DFT results

* CdSn2Se2Te (P3m1), -3% biaxial strain in the (0001) plane: r²SCAN-L mean atomic volume 27.5 Å³ per atom
* Mn2Bi (P4/nmm): DFT (r2SCAN) (remark: not the ground state) mean atomic volume 20.2 Å³ per atom
* LiTlS (P3m1): AM05 ⟨ε∞⟩ 6.483, polarization-averaged long-wavelength refractive index 2.546, linear birefringence (e-ray index minus o-ray index) -0.014
* In2B2AsP3 (Pm): hybrid DFT (HSE06) calculated direct band gap 0.790 eV